Computed values

1. cadmium mercury telluride CdHg7Te8 in Cm, No. 8, Sb at the Te position (site 3 of 8), 1-in-24 replacement: r2SCAN+D4 computed energy gap between occupied and unoccupied states 0.000 eV
2. indium gallium antimonide In2Ga5Sb7 in P1, No. 1, neutral Ga vacancy (site 5 of 5), supercell size: 28 atoms: optB86b-vdW computed energy gap between occupied and unoccupied states 0.000 eV
3. Si6CGe5 in C222, No. 21, Ga at the Si position (next to 1 C), 1-in-12 replacement: HSE06 hybrid DFT computed energy gap between occupied and unoccupied states 0.000 eV
4. In5AlP2As4 in P1, Sn substituting for In (site 1 of 5), 1 in 15: HSE06 hybrid DFT computed energy gap between occupied and unoccupied states 0.000 eV
5. Cd2Hg3Te5 in Cm, neutral Cd-on-Hg antisite (site 2 of 2), 30-atom cell: BLYP computed energy gap between occupied and unoccupied states 0.000 eV
6. CrLaP2O8 in P-3, No. 147, neutral Cr-on-P antisite, supercell size: 36 atoms: DSH computed energy gap between occupied and unoccupied states 5.144 eV, total spin magnetic moment of the cell 10 μB, maximum atom-resolved spin moment 2.918 μB
7. Sn2SSe in R3m, No. 160, neutral Sn vacancy (next to 3 Se), supercell size: 28 atoms: DFT-LDA computed energy gap between occupied and unoccupied states 0.000 eV
8. SnGe6 in P-1: DFT (PBEsol) computed energy gap between occupied and unoccupied states 0.000 eV
9. Sb4Te3 in R-3m, No. 166, Se at the Te position (3-fold site), 1-in-12 replacement: DFT (PBEsol) computed energy gap between occupied and unoccupied states 0.000 eV
10. SiN2 in Pa-3, No. 205, vanadium at the Si position, 1-in-16 replacement: HSE06 hybrid DFT computed energy gap between occupied and unoccupied states 2.285 eV, total spin magnetic moment of the cell 1 μB, maximum atom-resolved spin moment 1.009 μB
11. strontium zirconium palladium telluride SrZrPdTe3 in P21/m, No. 11, Fe at the Pd position, 1-in-4 replacement: DFT-LDA (remark: doubtful: the moment doesn't fit the electron count, so bands are partly filled on this k-mesh) computed energy gap between occupied and unoccupied states 0.000 eV
12. Sb4SeTe5 in R3m, No. 160, P at the Se position, 1-in-4 replacement: DFT-LDA computed energy gap between occupied and unoccupied states 0.000 eV
13. GaIn5As3Sb3 in Pmm2, No. 25: DFT (PBEsol) computed energy gap between occupied and unoccupied states 0.000 eV
14. Y3CuO6 in P-1, Lu substituting for Y (6-fold site), 1 in 9: HSE12 computed energy gap between occupied and unoccupied states 2.817 eV
15. RbLiZnO2 in C2/m, Au substituting for Zn, 1 in 6: HSE06 hybrid DFT computed energy gap between occupied and unoccupied states 1.736 eV, total spin magnetic moment of the cell 1 μB, maximum atom-resolved spin moment 0.361 μB
16. zincblende InN, Pt at the In position, 1-in-27 replacement: DFT (PBEsol) computed energy gap between occupied and unoccupied states 0.000 eV
17. monoclinic WO3 in P21/c, Ni substituting for W (site 2 of 2), 1 in 8: DFT (PBEsol) (remark: doubtful: the moment doesn't fit the electron count, so bands are partly filled on this k-mesh) computed energy gap between occupied and unoccupied states 0.000 eV
18. Nb5TaAs2P4 in P1, No. 1, neutral Ta vacancy, supercell size: 48 atoms: HSE06 hybrid DFT computed energy gap between occupied and unoccupied states 0.000 eV
19. Al2Ga4P3Sb3 in Pm, No. 6, neutral P vacancy (site 1 of 3), supercell size: 24 atoms: SCAN+rVV10 computed energy gap between occupied and unoccupied states 0.000 eV
20. indium aluminum antimonide In3AlSb4 in Amm2, No. 38, neutral Sb vacancy (next to 2 Al and 2 In), supercell size: 32 atoms: r2SCAN meta-GGA computed energy gap between occupied and unoccupied states 0.097 eV
21. potassium rhodium oxide KRhO2 in R-3m, No. 166, Pt at the Rh position, 1-in-7 replacement: DD-RSH-CAM computed energy gap between occupied and unoccupied states 2.247 eV, total spin magnetic moment of the cell 1 μB, maximum atom-resolved spin moment 0.562 μB
22. Hf3Au2Al in Fd-3m, Cu substituting for Au, 1 in 8: DFT (PBEsol) computed energy gap between occupied and unoccupied states 0.000 eV
23. stannite ZnCu2SiTe4 in I-42m, No. 121, C at the Si position, 1-in-5 replacement: DFT (PBEsol) computed energy gap between occupied and unoccupied states 0.040 eV
24. Al3AsSb2 in I-4m2, No. 119, neutral Sb-on-Al antisite (next to 2 As and 2 Sb), supercell size: 54 atoms: DFT-LDA computed energy gap between occupied and unoccupied states 0.167 eV